With DFT-r2SCAN, we obtain for AlZnPdRh in P4mm, No. 99 (remark: doubtful) a Drude plasma energy (along c) of 4.691 eV.
With DFT-PBEsol, we obtain for Al5Si in P-62m, No. 189 (remark: doubtful) a Drude plasma energy (along c) of 11.76 eV and a resistivity times mean free path, ρλ (along c) of 5.115 10⁻¹⁶ Ω m².
Calculations on PdTi2N in R-3m, No. 166 with DFT-PBEsol (remark: doubtful) yield a Drude plasma energy (along c) of 2.518 eV and a resistivity times mean free path, ρλ (along c) of 27.79 10⁻¹⁶ Ω m².
With DFT-r2SCAN, we obtain for RuPtW in P4/nmm, No. 129 (remark: doubtful) a Drude plasma energy (along c) of 2.914 eV.